Calculated properties

S<sub>2</sub>SbSc<sub>4</sub> [#63] | r2SCAN meta-GGA | imaginary dielectric function ε<sub>2</sub> (interband only) at 0.5 eV 74 | imaginary dielectric function ε<sub>2</sub> (interband only) at 0.75 eV 47 | imaginary dielectric function ε<sub>2</sub> (interband only) at 1 eV 24 | imaginary dielectric function ε<sub>2</sub> (interband only) at 1.25 eV 18 | imaginary dielectric function ε<sub>2</sub> (interband only) at 1.5 eV 16 | imaginary dielectric function ε<sub>2</sub> (interband only) at 2 eV 12
NbPt<sub>2</sub> [#71] | r2SCAN meta-GGA | imaginary dielectric function ε<sub>2</sub> (interband only) at 3 eV 26 | imaginary dielectric function ε<sub>2</sub> (interband only) at 5 eV 11
La<sub>2</sub>RuSi<sub>3</sub> [#69] | r2SCAN meta-GGA | imaginary dielectric function ε<sub>2</sub> (interband only) at 3 eV 15 | imaginary dielectric function ε<sub>2</sub> (interband only) at 5 eV 10
YCo4In [F-43m] | r2SCAN meta-GGA | imaginary dielectric function ε<sub>2</sub> (interband only) at 0.5 eV 97 | imaginary dielectric function ε<sub>2</sub> (interband only) at 0.75 eV 57 | imaginary dielectric function ε<sub>2</sub> (interband only) at 1 eV 32 | imaginary dielectric function ε<sub>2</sub> (interband only) at 1.25 eV 21 | imaginary dielectric function ε<sub>2</sub> (interband only) at 1.5 eV 22 | imaginary dielectric function ε<sub>2</sub> (interband only) at 2 eV 23
Ag<sub>2</sub>CaSn<sub>3</sub> [#71] | r2SCAN meta-GGA | imaginary dielectric function ε<sub>2</sub> (interband only) at 0.5 eV 128 | imaginary dielectric function ε<sub>2</sub> (interband only) at 0.75 eV 67 | imaginary dielectric function ε<sub>2</sub> (interband only) at 1 eV 49 | imaginary dielectric function ε<sub>2</sub> (interband only) at 1.25 eV 36 | imaginary dielectric function ε<sub>2</sub> (interband only) at 1.5 eV 30 | imaginary dielectric function ε<sub>2</sub> (interband only) at 2 eV 17
BaGaIn<sub>4</sub>Mg<sub>2</sub> [#166] | r2SCAN meta-GGA | imaginary dielectric function ε<sub>2</sub> (interband only) at 0.5 eV 115 | imaginary dielectric function ε<sub>2</sub> (interband only) at 0.75 eV 80 | imaginary dielectric function ε<sub>2</sub> (interband only) at 1 eV 39 | imaginary dielectric function ε<sub>2</sub> (interband only) at 1.25 eV 32 | imaginary dielectric function ε<sub>2</sub> (interband only) at 1.5 eV 32 | imaginary dielectric function ε<sub>2</sub> (interband only) at 2 eV 24
HfNi<sub>4</sub>Ta [#74] | r2SCAN meta-GGA | imaginary dielectric function ε<sub>2</sub> (interband only) at 0.5 eV 37 | imaginary dielectric function ε<sub>2</sub> (interband only) at 0.75 eV 28 | imaginary dielectric function ε<sub>2</sub> (interband only) at 1 eV 14 | imaginary dielectric function ε<sub>2</sub> (interband only) at 1.25 eV 12 | imaginary dielectric function ε<sub>2</sub> (interband only) at 1.5 eV 13 | imaginary dielectric function ε<sub>2</sub> (interband only) at 2 eV 13
GaHf<sub>4</sub>N<sub>2</sub>Sn [#187] | r2SCAN meta-GGA | imaginary dielectric function ε<sub>2</sub> (interband only) at 3 eV 16 | imaginary dielectric function ε<sub>2</sub> (interband only) at 5 eV 7.0